pyrochlore yttrium digermanate (Fd-3m, No. 227), V_O^0 center, O-rich by HSE06 hybrid DFT -> formation enthalpy 5.31 eV
Ir2Si (Pnma), neutral Ir vacancy, Ir-rich by r2SCAN meta-GGA -> formation enthalpy 0.89 eV
Ba3BiO5 (P2_1/c, No. 14), V_Ba^0 center, Ba-rich by r2SCAN+rVV10 -> formation enthalpy 5.06 eV
Ag4O5Zr (C2/m, No. 12), V_O^0 center, O-rich by r2SCAN meta-GGA -> formation enthalpy 0.11 eV
Cs10Ag5MnTa4Te20 (Fdd2), neutral Ag vacancy, Ag-rich by r2SCAN+rVV10 -> formation enthalpy 0.88 eV
HgIn4MgSe8 (Pm, No. 6), V_In^0 center, In-rich by r2SCAN+rVV10 -> formation enthalpy 3.21 eV
In2Pt3 (P6_3/mmc, No. 194), V_Pt^0 center, Pt-rich by r2SCAN meta-GGA -> formation enthalpy 1.51 eV
Pd12Sb3Zn (P4/mmm, No. 123), V_Zn^0 center, Zn-rich by r2SCAN meta-GGA -> formation enthalpy 2.34 eV